Simulation summary

Compound & Space group & Case & Theory & Remark & Result \\
\hline
cubic Be$_4$Se$_3$O & P$\bar{4}$3m, #215 & - & r2SCAN+rVV10 & - & directional harmonic mean hole mass ⟨1/m$_h$*⟩⁻¹ 0.468 m_e \\
monoclinic LiNb$_3$O$_8$ & C2/c, #15 & - & r2SCAN & - & directional harmonic mean hole mass ⟨1/m$_h$*⟩⁻¹ 1.943 m_e; ω$_{max}$(Γ) of the simulation cell 890.9 cm⁻¹ \\
monoclinic Ba$_2$YAg$_5$S$_6$ & C2/m, #12 & (010)-plane biaxial strain: -0.5% & HSE06 & - & calculated E$_{gap}$ 2.1 eV \\
monoclinic Ga$_2$Al$_2$P$_3$Sb & C2, #5 & 1.5 GPa & HSE06 & - & calculated minimum direct band gap 1.756 eV \\
orthorhombic RbCaAuS$_2$ & Cmme, #67 & - & HSE06 & - & minimum optical phonon frequency ω$_{min}$ at the Γ point (imaginary modes negative) -33.34 cm⁻¹ \\
monoclinic Ca$_2$LaN$_2$ & C2/m, #12 & - & PBEsol & - & density of states within about 0.4 eV of the Fermi energy 0.229 states/eV per atom \\
monoclinic Pb$_6$S$_5$ & C2/m, #12 & - & LDA & - & density of states within about 0.4 eV of the Fermi energy 0.208 states/eV per atom \\
LaAlSn & P-6m2 & - & HSE06 & - & volume 26 Å³ per atom \\
tetragonal BaMgAlSn$_2$ & I$\bar{4}$m2, #119 & [001], [100] shear strain component = +0.75% & PET-MAD-S 1.6 (machine-learned potential) & without LO-TO splitting & top zone-centre optical mode 240 cm⁻¹ \\
hexagonal WNb$_3$C$_4$ & P$\bar{6}$m2, #187 & - & HSE06 & doubtful: it includes the strain energy of another functional's geometry & formation energy from the elements -0.2 eV atom⁻¹ \\
monoclinic FrAu$_2$CuSe$_2$ & C2/m, #12 & [010] axis strained uniaxially by +1% & r2SCAN+D3(BJ)-ATM+SOC & - & calculated E$_{gap}$ 1.3 eV \\
trigonal Hf$_3$NbAl$_2$C$_2$ & P3m1, #156 & - & PET-MAD-S 1.6 (machine-learned potential) & - & volume 16 Å³ per atom \\
Cs2PtCl2Br2 & Pmm2 & -2% biaxial strain in the (001) plane & PET-OMAD-S (machine-learned potential) & - & minimum optical phonon frequency ω$_{min}$ at the Γ point (imaginary modes negative) 50.38 cm⁻¹ \\
IrAsTe & Pmn21 & -1% biaxial strain in the (100) plane & optB86b-vdW & - & strain energy E$_s$ 3.169 meV per atom; average of the two in-plane principal stresses (tension taken as positive) -2.511 GPa \\
rhombohedral Cd$_4$HgSSe$_4$ & R3m, #160 & (0001)-plane biaxial strain: +1.6% & PET-MAD-S 1.6 (machine-learned potential) & - & minimum optical phonon frequency ω$_{min}$ at the Γ point (imaginary modes negative) 18.92 cm⁻¹ \\
Zr4NiSi & I422 & - & r2SCAN+rVV10 & - & formation energy from the elements -0.5 eV atom⁻¹ \\